DFT results

When the MgCdZn2S4(103) surface (I-42m, no. 121) is calculated with r2SCAN, the surface energy is 0.7 J m-2.
When the Cd4BeS5(310) surface (I-4, no. 82) is calculated with r2SCAN+rVV10, the surface energy is 0.8 J m-2.
When the (100) surface of CaSc2O4 (Cmce) is calculated with r2SCAN (remark: may be polar), the surface energy is 2.3 J m-2.
We ran PBEsol on the (11-23) surface of Hf2NiGa3 (R-3m) (no spin) and found that its surface energy is 1.8 J m-2.
When the orthorhombic Gd2TiO5(210) surface is calculated with r2SCAN+U, the surface energy is 0.9 J m-2.
When the (201) surface of Bi3SbSe6 (P21/m) is calculated with r2SCAN+rVV10, the surface energy is 0.3 J m-2.
When the (0001) surface of Gd6FeBi2 (P-62m) is calculated with r2SCAN, the surface energy is 1.0 J m-2.
When the (121) surface of Sc3Cu (Pnma) is calculated with r2SCAN, the surface energy is 1.5 J m-2.
We ran r2SCAN on the YIr2Ga2(113) surface (P4/nmm, no. 129) and found that its surface energy is 1.6 J m-2.
When the monoclinic hafnium molybdate(22-1) surface (C2/c, no. 15) is calculated with r2SCAN (remark: perhaps lowered by a distortion), the surface energy is 0.7 J m-2.
When the Sr2MgGe2N2(011) surface (P21/m, no. 11) is calculated with r2SCAN, the surface energy is 0.7 J m-2.
We ran r2SCAN on the (311) surface of SrNb2O6 (Pbcn) and found that its surface energy is 0.9 J m-2.
When the Fe7GaAl4(11-20) surface (P-3m1, no. 164) is calculated with r2SCAN, the surface energy is 1.9 J m-2.
When the cubic dicalcium silicide(331) surface is calculated with r2SCAN, the surface energy is 0.7 J m-2.
When the A15 niobium-tin(310) surface is calculated with r2SCAN, the surface energy is 2.1 J m-2.
When the (100) surface of KNi3(PO4)(P2O7) (P21/c, no. 14) is calculated with r2SCAN+U, the surface energy is 0.4 J m-2.